DFT results

formula; case; method; remark; bond length H-O (at the defect) [Å]; distance H···O (to the nearest acceptor that the defect's H faces) [Å]; net spin moment [μB]
baddeleyite (zirconium(IV) oxide); Sr–H complex (Sr(Zr)–H(i)), C1 geometry, q = -1; r2SCAN; the structure may be metastable in r2SCAN; 0.979; 1.804; 0